| formula | symmetry | case | theory | result |
|---|---|---|---|---|
| tetragonal CaTi2Ir2 | I4/mmm | neutral iridium self-interstitial (Ir_i), supercell of 25 atoms | r²SCAN | largest atomic shift in the host crystal 0.495 angstrom |
| cubic CrAg3Se4 | P-43m | substitutional cadmium on the silver site (Cd_Ag), 1 out of 12 | GGA-PBEsol | D(E) averaged from about 0.4 eV below to about 0.4 eV above EF 0.406 states/eV per atom; spin polarisation in the vicinity of the Fermi level 60.32 %; net spin magnetic moment per cell 5.09 μB; maximum atom-resolved spin moment 1.776 μB |
| orthorhombic HfTa2NbC4 | Pmm2 | substitutional zirconium on the tantalum site (Zr_Ta) (site 2 of 2), 1 out of 8 | GGA-PBEsol | substitutional energy -0.6 eV |
| rhombohedral Y8SbTe4Se3 | R-3m | neutral missing yttrium atom (v_Y) (next to 3 Se and 3 Te), relative to the pure elements, supercell of 32 atoms | GGA-PBEsol | formation energy E_f 1.3 eV |
| tetragonal ScCoFeGe2(100) | I-4m2 | 5.8 Å thin film | GGA-PBEsol | magnetization M 0.3 Bohr magnetons per atom |
| cubic Zr6In2N(111) | Fm-3m | 20.6 Å thin film | optPBE-vdW | work function 4.2 eV |
| monoclinic La4Ir2Rh(110) | C2/m | 12.2 Å thin film | v2-sregTM | D(E) averaged from about 0.2 eV below to about 0.2 eV above EF 0.720 states/eV per atom |
| triclinic AgInTe4 | P-1 | - | MACE-MPA-0 (machine-learned potential) | isotropic shear modulus μ (Hill approximation) 11.40 GPa; Hill Young's modulus EH 29.78 GPa; νH 0.307; polycrystalline longitudinal elastic wave velocity vl 2.506 km s⁻¹; aggregate shear-wave velocity VS 1.324 km s⁻¹; ΘD (elastic) 139.9 K |
| monoclinic HgTeSe2 | C2/m | ultrathin sheet, 1L nanosheet | LDA | calculated Eg (direct) 1.473 eV |
| rhombohedral SnAsTe3 | R3m | ultrathin sheet, number of layers: 2 | HSE | calculated electronic band gap 0.0 eV |
| cubic ZrIrCoZn | F-43m | - | PBEsol+DMFT | largest screened d-shell local moment in the paramagnetic phase 0.190 μB; maximum short-time (τ = 0) d-shell moment 1.437 μB; quasiparticle mass enhancement 1/Z 1.341 |
| trigonal ZrSnPtSe6 | P3m1 | substitutional antimony on the platinum site (Sb_Pt), 1 out of 4 | HSE06+D3(BJ) | calculated widest gap in the density of states around EF 0.578 eV; calculated energy gap between occupied and unoccupied states 0.000 eV |